Simulation summary

rocksalt MgO, point defect C_{O}, net charge -2 per defect, number density 1 x 10^20/cm^3, scattering by free charge carriers excluded by PBEsol (partly with r2SCAN force constants) + T-matrix and Boltzmann transport (remark: the same calculation in r2SCAN missed its lab check on dopants that give free carriers; the defect's scattering is probably a little low) → average defect scattering rate of 2 THz phonons from the force-constant difference alone 0.16 ns⁻¹, average defect scattering rate of 3 THz phonons from the force-constant difference alone 0.89 ns⁻¹, average defect scattering rate of 4 THz phonons from the force-constant difference alone 4.5 ns⁻¹, average defect scattering rate of 6 THz phonons from the force-constant difference alone 68 ns⁻¹, average defect scattering rate of 8 THz phonons from the force-constant difference alone 160 ns⁻¹, average defect scattering rate of 12 THz phonons from the force-constant difference alone 180 ns⁻¹